DFT results

At the HISS level, Sn on Ga's site near the interface of amorphous SiO2 on amorphous InGaZnO4 (0.2 Å into the amorphous InGaZnO4 from interface 1) (remark: one site in one model; shallow levels aren't counted) shows a stable charge q between the valence and conduction band edges of a-InGaZnO$_{4}$ of 1 e. At the DFT (r2SCAN) level, an O vacancy with added H and F near the interface of amorphous Al2O3 on amorphous InGaZnO4 (0.7 Å into the amorphous InGaZnO4 from interface 2) (remark: one site in one model; shallow levels aren't counted) shows a stable charge q between the valence and conduction band edges of a-InGaZnO$_{4}$ of 2 e. At the HISS level, near-interfacial V_O in an amorphous HfO$_{2}$/InGaZnO$_{4}$ bilayer, both layers amorphous (5.6 Å into the amorphous HfO2 from interface 2, at a site bonded to 3 Hf) (remark: one site in one model; shallow levels aren't counted; the defect moves or rebonds away from this site; a lower structure may be missing) shows a stable charge q between the valence and conduction band edges of a-InGaZnO$_{4}$ of 2 e.